crystal; case; functional; remark; result
Al2O3–crystalline HfNbC2 interface, interfacial oxygen 7 nm⁻²; -; r²SCAN; "a learned potential made the glass; this method failed its lab check"; effective workfunction Φ_eff 4.015 eV
HfO2–Au3Mo interface; -; r²SCAN; "a learned potential made the glass; this method failed a lab check: effective work function on HfO₂"; effective workfunction Φ_eff 4.557 eV
tetragonal TiAl3(001)/rhombohedral YOF(0001) junction; -; r²SCAN+rVV10; this method failed a lab check: work of separation; work per unit area to separate the interface into two free surfaces 0.58 J/m^2
Cd(0001)/Ti-terminated 211 MAX-structured Ti2AlC(0001); -; r²SCAN+rVV10; -; "reversible work per unit area to separate the interface into two free surfaces 3.07 J/m^2; W_adh (upper limit 2 × metal surface energy) 0.92 J/m^2; contact angle θ 0 deg; vertical distance across the interface 2.43 angstrom"
2D heterostructure ZrS3/SnS; -; r²SCAN+rVV10; -; "interface binding energy 16.94 meV Å⁻²; d_interlayer 3.389 angstrom; interface dipole 0.085 eV"
Na(110)/HfO2(100) (polar orthorhombic hafnia type); -; r²SCAN+rVV10 with HSE06 band edges; -; Ec − EF at the interface 1.24 eV
Y0.9Hf0.1O1.55–GaN interface; -; r²SCAN with hybrid band edges; a learned potential made the glass; hole tunneling barrier 1.183 eV
face-centered cubic Au(100)/defect chalcopyrite ZnAl2Te4(100) junction; -; r²SCAN+rVV10; this method failed a lab check: work of separation; work per unit area to separate the interface into two free surfaces 0.97 J/m^2
interfacial selenium impurity on silicon lattice sites, NiSi2(001) on Si(001); areal density 1.69 × 10¹⁴ cm⁻²; r²SCAN; "a lone dopant may differ; an idealized interface; this method failed its lab check"; substitutional impurity energy on the silicon site in the bulk region of NiSi2, referenced to the principal interface site 0.72 eV
SiGe(001) covered by LaSi; -; r²SCAN with HSE06 band edges; -; "Ec − EF at the interface 0.44 eV; EF − Ev at the interface 0.60 eV"
P63/mmc Zr(10-11) on F-43m InP(110); -; r²SCAN+rVV10 with HSE06 band edges; this method failed a lab check: a barrier's change between two metals on one substrate; "Ec − EF at the interface 0.45 eV; EF − Ev at the interface 0.93 eV"
IrSi on diamond(110); -; r²SCAN; -; specific interface energy γi 4.67 J/m^2
Pmn21 Cu2MgSiS4(010) on P42/mnm TiO2(100); -; r²SCAN+rVV10; -; "work per unit area to separate the interface into two free surfaces 0.22 J/m^2; shortest interatomic distance across the interface 2.09 angstrom; interface dipole -0.17 eV"
Bi(0001) on LaOCl(001) (matlockite structure); -; r²SCAN+rVV10; this method failed a lab check: a work of adhesion's change between two substrates; "reversible work per unit area to separate the interface into two free surfaces 0.27 J/m^2; W_adh (upper limit 2 × metal surface energy) 0.27 J/m^2; contact angle θ 97 deg"
Os(0001)/rutile-structured ZnF2(110); -; r²SCAN+rVV10 with HSE06 band edges; -; Ec − EF at the interface 1.82 eV
R-3m CuAlO2(01-12) on Cmcm AgCuS(010); -; r²SCAN+rVV10 with HSE06 band edges; -; "hole barrier from CuAlO2 into AgCuS -1.17 eV; electron barrier from AgCuS into CuAlO2 1.20 eV"